First-principles data

We ran DFT-HSE06 on a lead dopant on a tin site in ordered BeSnP0.5As1.5 in C2 (Pb doping level: 25%) and found that its calculated maximum bandgap in the neighbourhood of the Fermi energy is 0.755 eV and its calculated E_gap (HOMO-LUMO) is 0.755 eV.
When a neutral magnesium-on-zinc antisite (site 3 of 4) in Zn4CdMgS6 in P3m1 (36 atoms per supercell) is calculated with DFT-r2SCAN, the calculated maximum bandgap in the neighbourhood of the Fermi energy is 2.311 eV and the calculated E_gap (HOMO-LUMO) is 2.311 eV.
We ran DFT-HSE06 on a phosphorus dopant on a selenium site in AlAgSSe in I212121 (substituted fraction x = 1/8) and found that its calculated maximum bandgap in the neighbourhood of the Fermi energy is 1.611 eV, its calculated E_gap (HOMO-LUMO) is 0.829 eV, its net spin magnetization integrated over the cell is 1 μ_B and its highest spin moment of any atom is 0.330 μ_B.
When a mercury dopant on a zinc site in InZn2PN4 in Pmn21 (substituted fraction x = 1/8) is calculated with DFT-HSE06, the calculated maximum bandgap in the neighbourhood of the Fermi energy is 2.404 eV and the calculated E_gap (HOMO-LUMO) is 2.404 eV.
We ran DFT-HSE06 on alpha-Ga2O3 in R-3c and found that its calculated maximum bandgap in the neighbourhood of the Fermi energy is 4.638 eV and its calculated E_gap (HOMO-LUMO) is 4.638 eV. In experiments on it, the band gap is 5.1 eV (α, corundum).
When In5Ga3Se5S3 in Cm is calculated with DFT (LDA), the calculated maximum bandgap in the neighbourhood of the Fermi energy is 0.433 eV and the calculated E_gap (HOMO-LUMO) is 0.433 eV.
When a neutral Pd vacancy (4-fold site) in PdAgO2 in C2/m (24-atom cell) is calculated with TPSSh (remark: doubtful: the moment doesn't fit the electron count, so bands are partly filled on this k-mesh), the calculated maximum bandgap in the neighbourhood of the Fermi energy is 0.614 eV, the calculated E_gap (HOMO-LUMO) is 0.000 eV, the net spin magnetization integrated over the cell is 0.984 μ_B and the highest spin moment of any atom is 0.128 μ_B.
When InGa7P5As3 in Pm is calculated with r2SCAN+D4, the calculated maximum bandgap in the neighbourhood of the Fermi energy is 1.397 eV and the calculated E_gap (HOMO-LUMO) is 1.397 eV.
We ran r2SCAN0 on GeS2 in P42/nmc and found that its calculated maximum bandgap in the neighbourhood of the Fermi energy is 3.235 eV and its calculated E_gap (HOMO-LUMO) is 3.235 eV. Measurements on GeS2 (amorphous) find an optical gap of 3.15 eV.
We ran rev-vdW-DF2 on GeSi6 in I41/amd and found that its calculated maximum bandgap in the neighbourhood of the Fermi energy is 0.499 eV and its calculated E_gap (HOMO-LUMO) is 0.499 eV.
We ran HSE06+D3 on a lead dopant on a silicon site in orthorhombic SiS2 (Pb doping level: 25%) and found that its calculated maximum bandgap in the neighbourhood of the Fermi energy is 2.194 eV and its calculated E_gap (HOMO-LUMO) is 2.194 eV.
When a scandium dopant on a tantalum site in LiNbO3-type TaLiO3 (substituted fraction x = 1/14) is calculated with revM11 (remark: doubtful), the calculated maximum bandgap in the neighbourhood of the Fermi energy is 6.016 eV. When undoped TaLiO3 (R3c) is measured, the band gap is 4.6 eV.